Computed values

## Ge(111), with one Br on each top Ge atom, etch step (*Ge)3GeBr + Cl2(g) → (*Ge)2GeBrCl + *GeCl (Cl2 breaking the Ge-Ge back bond), 1.25 nm² cell
r²SCAN+rVV10 results
remark: other bonds change too
ΔZPE of reaction (separated reactants → product): -0.02 eV

## Si(100)-p(2×2), bare, with buckled dimers, reaction Si2Cl6 → SiCl3* + SiCl3* (dissociative adsorption; SiCl3 = trichlorosilyl), periodic cell with a 1.18 nm² cross section
r²SCAN+rVV10 results
ΔZPE of reaction from the separated reactants to the product: 0.04 eV